DFT results

Pb2Cd2Sn4Te3S5 [Cm, No. 8] by PBEsol => mean separation ⟨d⟩ between tellurium and its 6 closest neighbors 3.073 Å, mean separation ⟨d⟩ between sulfur and its 6 closest neighbors 2.978 Å
Y4SiPTe2 [P2/m] by r2SCAN => mean separation ⟨d⟩ between tellurium and its 6 closest neighbors 3.141 Å
Pb8Sn2S8TeSe [Amm2, No. 38] by HSE06 => mean separation ⟨d⟩ between tellurium and its 6 closest neighbors 3.200 Å
In3Bi3TeSe5 [Cm, No. 8] by PBEsol => mean separation ⟨d⟩ between tellurium and its 6 closest neighbors 3.165 Å, mean separation ⟨d⟩ between selenium and its 6 closest neighbors 3.078 Å
Zr2Te3Se [Cm, No. 8] by PBEsol => mean separation ⟨d⟩ between tellurium and its 6 closest neighbors 3.084 Å, mean separation ⟨d⟩ between selenium and its 6 closest neighbors 2.952 Å
Sr8Te5Se [C2/m, No. 12] by r2SCAN => mean separation ⟨d⟩ between tellurium and its 6 closest neighbors 3.324 Å, mean separation ⟨d⟩ between selenium and its 6 closest neighbors 3.205 Å
Pb2SnSTeSe [Cm, No. 8] by PBEsol => mean separation ⟨d⟩ between tellurium and its 6 closest neighbors 3.150 Å, mean separation ⟨d⟩ between selenium and its 6 closest neighbors 3.072 Å